Rh2Ga9 in Pc, r2SCAN structure, axes b < a < c; hybrid DFT (HSE06); v_F (Fermi-surface average) 6.24 ×10⁵ m/s
CH adsorbed on Ru(0001) precovered with 3.9 CN per nm², 1.02 nm² cell; rev-vdW-DF2 (remark: this method missed its lab check on clean surfaces); ΔE_f [CH₄(g)/H₂(g) reference] 0.70 eV; ΔE_ads relative to the clean surface (positive = weaker adsorption) 0.27 eV
H interstitial in amorphous In-Ga-O (In:Ga = 1:2), sample size 30 (sites that can act as electron traps), Fermi level at E_C; HSE06 (relaxed in HSE06) (remark: a learned potential made the glass); percentage of sites whose stable charge state is +1 100 %
face-centered cubic iridium, r2SCAN-optimized geometry; r2SCAN with spin–orbit coupling; G/A (ballistic) across (001) 1.91 ×10¹⁵ S/m²; G/A (ballistic) across (110) 1.91 ×10¹⁵ S/m²; G/A (ballistic) across (111) 1.79 ×10¹⁵ S/m²
TiF₄* + H* → TiF₃* + HF* on Si-terminated C54-TiSi₂(111); harmonic transition-state theory on r2SCAN+rVV10//rev-vdW-DF2 (remark: the same calculation in rev-vdW-DF2 missed its lab check on barriers; the saddle is only one stage's, and another may be higher; DFT didn't follow the whole path); log₁₀(k_1/s⁻¹), forward step, per site with θ = 1 for each adsorbed reactant, T = 200 °C -2.8; log₁₀(k_1/s⁻¹), forward step, per site with θ = 1 for each adsorbed reactant, T = 300 °C -0.1; log₁₀(k_1/s⁻¹), forward step, per site with θ = 1 for each adsorbed reactant, T = 400 °C 1.7; lg(k_rev/s⁻¹) at 300 °C, site-normalised, unit coverages 8.4
N vacancy in the near-interface region of Si₃N₄ on polar-face GaN, 1.4 Å into the GaN from interface 1, the Ga face, (0001), of GaN against Si3N4, total charge +1, reaction: the N vacancy + H2 → 2 H on its cations; DFT (r2SCAN) (remark: one path at one site in one model; not checked against measurements); reverse barrier 1.98 eV
bare cubic TaN(100), distorted, reaction Hf(MeCp)2Me(OMe) → Hf(MeCp)2(OMe)* + Me* (Hf(MeCp)2Me(OMe) = methoxo(methyl)bis(methylcyclopentadienyl)hafnium), 10 Pa gas pressure, 1.54 nm² cell; transition-state theory on optB88-vdW//r2SCAN+rVV10 (remark: r2SCAN+rVV10 missed its lab check on sticking probabilities; a structure isn't fully relaxed; its electronic state is in doubt; no saddle was found; the ideal slab's distortion is peculiar to this cell); log10 of the forward rate per site in s⁻¹ at 250 °C, ignoring the reverse reaction 4.1
gaseous BCl3(AsH3)⁻, doublet, in loosely held pieces, anion of: (arsine)trichloroboron; ωB97X-D3(BJ); minimum B-Cl distance 1.870 Å; B–As distance 3.577 Å
transfer of CH₂CHCHCH from adsorbed Rh(CH₂CHCHCH) to the Rh(111) surface, leaving a Rh adatom; harmonic transition-state theory on optB88-vdW//rev-vdW-DF2 (remark: the same calculation in rev-vdW-DF2 missed its lab check on barriers); log10 of the rate constant of the forward reaction in s⁻¹ at 200 °C 7.3; log10 of the rate constant of the forward reaction in s⁻¹ at 300 °C 8.3; log10 of the rate constant of the forward reaction in s⁻¹ at 400 °C 9.0; lg(k_rev/s⁻¹) at 300 °C, site-normalised, unit coverages 10.3
(213̄1) twin boundary in WC-type MoP; RPBE (remark: not checked against measurements); separation work 2.60 J/m^2
tetragonal (P42/nmc) ZrO2 with Lu on 12.5% of the cation sites and compensating vacancies on 3.12% of the O sites, stress-free, one quasi-random Zr28Lu4O62 cell; DFT (PBEsol) (remark: not checked against measurements); theoretical band gap (counting any defect levels) 3.75 eV
otherwise H-covered Si(111), band of the Si-Si stretch of SiH bonded to two Cl and Si (mixed with the motion of the slab's own bonds; symmetric Si-Cl stretch of Cl bonded to Si; one mode per cell) at the reacting site after the step SiH2Cl2(g) → SiHCl2* + H* (at two neighbouring top atoms (bare Si and bare Si)), 1.2 nm² cell; DFT (PBEsol) (remark: the product may have lower forms); avg. bond length (stretching bonds) 2.343 Å
(0001)-oriented wurtzite Al₀.₆₇Sc₀.₃₃N between shorted (111)-oriented platinum electrodes, 8 cation planes thick, ordered alloy with zigzag chains of the rarer cation, fcc Pt strained to fit the film, abrupt single-domain model, with Al in place of all the outermost cations at its top interface, polarized toward the top interface; PBEsol on r2SCAN+rVV10 geometries (remark: not checked against measurements); change in electron barrier height at the top interface relative to the stoichiometric interface -0.30 eV
indium gallium zinc oxide (ZnInGaO₄) in #160, oxygen vacancies, ordered model, O site with 1 Ga and 3 Zn neighbors, q = +2, defect density 1e20 cm⁻³, without phonon-carrier scattering, isotropic average; r2SCAN + T-matrix and Boltzmann transport (remark: this method missed its lab check on dopants that give free carriers; the defect's scattering is probably a little low; the real, disordered material conducts heat much less well; probably a little high, from the phonon mesh; a lower structure may have been missed; this charge state may not be the stable one); drop in κ_lat at T = 300 K 26 %; Δ(1/κ) at 300 K 14 m K/kW
gas-phase dissociative ionization e⁻ + PH2(NHMe) → PH2⁺ + NHMe + 2 e⁻; B2GP-PLYP-D3(BJ)//ωB97X-D3(BJ) (remark: not checked against measurements); thermodynamic threshold (T = 0 K) 12.79 eV
reaction (1/2) Nb₂Br₁₀(cr) → NbBr₅(g), molecular crystal, space group P1̄, Z = 1 in the primitive cell; rev-vdW-DF2 (remark: this method missed its lab check on differences between like compounds); change in zero-point vibrational energy (ZPVE) upon sublimation -1.6 kJ/mol